Computed values

With rev-vdW-DF2, we obtain for the band of the symmetric C-H stretch of CH2 bonded to C and Si (mixed with the symmetric C-H stretch of CH2 bonded to two C; one mode per cell) at the reacting site after the step O-H* + Si(nPr)Cl3 → O-Si(nPr)Cl2* + HCl on a-SiO₂ terminated by OH at an areal density of 4.1 nm⁻² (cell covering 1.5 square nanometres) (remark: one small patch, and a learned potential made the glass; the product may have lower forms) a bond length averaged over the stretching bonds of 1.107 angstrom.

Calculations on GaN(0001) (0.75 ML OH and 0.25 ML H₂O filling the Ga top sites) + 7.6 HF adsorbed per nm² (simulation cell with a 1.05 nm² cross-section parallel to the surface) with r2SCAN+rVV10 (remark: a rebuilt layer, which a real surface needn't reach; from a provisional projection; the polar slab has an unscreened field; the starting surface has a lower form) yield a mean H-O ICOHP for added hydrogen bonded to 1 O of -8.81 eV and a ⟨ICOBI⟩(H–O), added H, CN_O = 1 of 0.72.

With r2SCAN molecular dynamics, we obtain for the recoil ejection of Br from the surface of clean Cu(111) surface after addition of 6.1 Br/nm² (outward normal impulse on an outermost bromine atom bound to the surface via 3 copper neighbors, 0.66 nm² simulation cell at 0 K) (remark: this method missed its lab check on differences between elements' cohesive energies; from the kinematics of one elastic head-on hit from behind, so not a sputtering threshold) an E_min for He ions to deliver the threshold recoil of 19.0 eV, an E_min for Ne ions to deliver the threshold recoil of 5.37 eV, an E_min for Ar ions to deliver the threshold recoil of 3.89 eV, an E_min for Kr ions to deliver the threshold recoil of 3.46 eV, an E_min for Xe ions to deliver the threshold recoil of 3.67 eV and a critical electron-beam energy for recoil ejection of 113 keV.

With r2SCAN, we obtain for tetragonal (P42/nmc) Hf0.5Zr0.5O2 with La on 6.25% of the cation sites and compensating vacancies on 1.56% of the O sites (clamped to the polar phase's (001) plane at -2% biaxial strain, in its own lowest orientation, one quasi-random Hf15Zr15La2O63 cell) (remark: not checked against measurements) a smallest of the three pseudocubic lattice parameters of 4.976 angstrom, an intermediate pseudocubic lattice constant of 5.170 angstrom and a pseudocubic long-axis length of 5.192 angstrom.

With PBE0-D3(BJ)//ωB97X-D3(BJ), we obtain for gas-phase negative ion formation via e⁻ + MoHCl → MoCl⁻ + H (remark: not checked against measurements; a ground state's spin is unsure) a minimum energy thermochemically required for the reaction at 0 K of 1.22 eV.

With RPBE//rev-vdW-DF2, we obtain for the NO adsorbate on the Si termination of hexagonal MoSi₂(101̄1) (remark: the same calculation in rev-vdW-DF2 missed its lab check; some starts fell apart, so it may be short-lived) an adsorption energy ΔE_ads (exothermic negative) of -1.57 eV and an E_form (ref. NH₃(g), H₂O(g), H₂(g)) of 2.53 eV.

Calculations on the etch step (*Si)2SiCl2 + HCl(g) → (*Si)SiCl3 + *SiH (HCl breaking the Si-Si back bond; once the site has reacted with 1 HCl) on mono-Cl-terminated Si(111), one Cl per top-layer Si (simulation cell with a 1.15 nm² cross-section parallel to the surface) with transition-state theory on rev-vdW-DF2//r2SCAN+rVV10 (remark: r2SCAN+rVV10 missed its lab check on barriers; includes the strain of a crowded layer) yield a lg(r/s⁻¹) per free surface site at 25 °C, starting from the gas at a pressure of 1 Torr of -36.7, a lg(r/s⁻¹) per free surface site at 250 °C, starting from the gas at a pressure of 1 Torr of -19.7, a lg(r/s⁻¹) per free surface site at 600 °C, starting from the gas at a pressure of 1 Torr of -10.5 and a log10 of the rate coefficient in s⁻¹ for crossing the activation barrier from the adsorbed state, 25 °C of -30.3.

Calculations on an In atom (bonded to 5 O; to 6 O without the defect; 3.43 Å from the defect) at interstitial H (charge -1; as H on metal; nearest metals In at 1.7 Å, Ga at 1.9 Å, Ga at 2.9 Å, In at 3.4 Å and In at 3.5 Å) in amorphous form of InGaZnO₄ with HSE06 on r2SCAN geometries (remark: such values missed their lab check, which had only other elements; a learned potential made the glass; usually not the lowest form at this charge) yield a ¹¹⁵In NMR quadrupolar coupling parameter C_Q of 245 MHz.

With r2SCAN+rVV10, we obtain for a short-circuited W(110)/ZrO₂(100)/W(110) capacitor with a tetragonal (P42/nmc) film (8 cation planes thick, clamped to the polar phase's lattice, pseudocubic indices, fourfold axis in the plane along the polar phase's long axis, bcc W strained to fit the film, abrupt single-domain model) (remark: the same calculation in HSE06 missed its lab check) a two-interface average electron barrier Φ_e of 0.91 eV and a p-type SBH (average of both contacts) of 3.74 eV.

With r2SCAN-D4//ωB97X-D3(BJ), we obtain for the gas-phase dissociative electron attachment e⁻ + ScMe2(OH) → ScMe2 + OH⁻ (remark: not checked against measurements) a minimum energy thermochemically required for the reaction at 0 K of 3.75 eV.

With optB88-vdW//rev-vdW-DF2, we obtain for C₂H₂/Ir(111) (remark: the same calculation in rev-vdW-DF2 missed its lab check on binding energies) a harmonic ΔG_ads at 200 °C, 10 Pa of -1.61 eV, a harmonic ΔG_ads at 300 °C, 10 Pa of -1.35 eV and a harmonic ΔG_ads at 400 °C, 10 Pa of -1.09 eV.

Calculations on an In atom (neighbours O at 2.04, 2.12, 2.18, 2.25, 2.26 and 2.60 Å; nearest metal In at 3.14 Å; 5.74 Å from the defect) at an O vacancy (charge +1; the missing O was bonded to 1 In and 3 Zn; nearest metals Zn at 1.9 Å, Zn at 2.4 Å, In at 2.4 Å, Zn at 2.5 Å and In at 3.3 Å) in amorphous In-Zn oxide (In:Zn = 2:1) with HSE06 on r2SCAN geometries (remark: not checked against measurements; a learned potential made the glass; this method's Ga and In couplings were 30 to 70% too small in two measured radicals; the isotropic part lacks core polarization; this form is never the stable one in HSE06) yield a ¹¹⁵In hyperfine tensor average (A_xx + A_yy + A_zz)/3 of 52.9 MHz, a principal ¹¹⁵In hyperfine coupling constant of least magnitude of 50.8 MHz, a ¹¹⁵In hyperfine interaction along the principal axis of second-strongest coupling of 51.0 MHz and a principal ¹¹⁵In hyperfine coupling constant of greatest magnitude of 57.0 MHz.

With r2SCAN, we obtain for the 21 O atoms (those within 4 Å of the defect) at an O vacancy holding one H (charge -1; as H on metal; the missing O was bonded to 3 Ga; nearest metals Ga at 1.4 Å, In at 2.1 Å, Zn at 2.4 Å, Ga at 3.3 Å and Ga at 3.4 Å) in amorphous InGaZnO_x (In/Ga/Zn molar ratio 1/3/2) (remark: not checked against measurements; a learned potential made the glass; metals trap two of the electrons, and in HSE06 such forms are almost never as stable as charge +1; without the cell's charged background, about 0.2 eV higher per unit of positive charge) an average initial-state O 1s BE shift vs. the same atoms in the defect-free cell of -0.22 eV.

With HSE06 on r2SCAN geometries, we obtain for an In atom (bonded to 6 O; 3.94 Å from the defect) at an O vacancy (charge +2; the missing O was bonded to 1 In and 2 Zn; nearest metals Zn at 2.2 Å, In at 2.6 Å, Zn at 2.9 Å, Zn at 3.2 Å and In at 3.2 Å) in amorphous In-Ga-Zn oxide (In:Ga:Zn = 3:1:2) (remark: such values missed their lab check, which had only other elements; a learned potential made the glass) a ¹¹⁵In NMR quadrupolar coupling parameter C_Q of 122 MHz.

With r2SCAN+rVV10, we obtain for one H atom on free-standing monolayer 1H-WS2 with one S vacancy in the upper face a zero-point correction to the barrier to pass through the sheet from where it lands (from above) of 0.01 eV.

With PBEsol + harmonic transition-state theory on rescaled r2SCAN geometries and vibrations, we obtain for one additional F atom incorporated in an amorphous Ti₄₂Si₈N₅₀ matrix (avg. over cells, w/o tunneling) (remark: not checked against measurements; a most stable site has a host atom moved to another place, and a lower one may have been missed; mostly host atoms move at a saddle, so the prefactor is poor; for H in metallic glasses such barriers are mostly above the measured ones; a learned potential made the glass; may be off by several orders of magnitude) a common logarithm of the diffusion coefficient D (m² s⁻¹) at 25 °C of -49.9, a common logarithm of the diffusion coefficient D (m² s⁻¹) at 100 °C of -41.3 and a common logarithm of the diffusion coefficient D (m² s⁻¹) at 400 °C of -26.0.